## fluorinated silicate glass (SiOF) containing 7 at.% F (Si$_{36}$F$_{8}$O$_{68}$ cell), reaction Si-O + HCl → Si-Cl + H-O of one molecule with one Si-O bond, one representative site, d(Si–O) = 1.62 Å, ∠Si–O–Si = 142°, attacked Si bound to 4 O, leaving O to 2 Si
rev-vdW-DF2 on r2SCAN+rVV10 geometries results
remark: the same calculation in r2SCAN+rVV10 missed its lab check on reaction energies; the glass is a bond-switching model
reaction energy relative to the gas-phase molecule and the pristine glass (negative = exothermic): 0.98 eV

## bare Ru(0001), reaction Hf(NEtMe)4 → Hf(NEtMe)3* + NEtMe* (Hf(NEtMe)4 = tetrakis(ethylmethylamido)hafnium) at a full inhibitor layer of ethanol (bound by EtOH → C2H5O* + ½ H2; 5.7 per nm²), 1.57 nm² cell
optB88-vdW//r2SCAN+rVV10 results
remark: not checked against measurements; a product has no bond to the surface, and might desorb; includes a rearrangement of the surface; the inhibitors move aside, over an unknown barrier
E(adsorbed products) − E(separated reactants): -0.68 eV